DFT results

DFT (LDA) gives MgTl2SiS4 [I-42m] a calculated lowest direct bandgap of 0.605 eV.